First-principles data

crystal; space group; theory; L*; redness (a*); b* value; CIE 1976 a,b chroma
Mg₈IrZn₂; Imm2; DFT (r2SCAN); 88; 1; 1; 2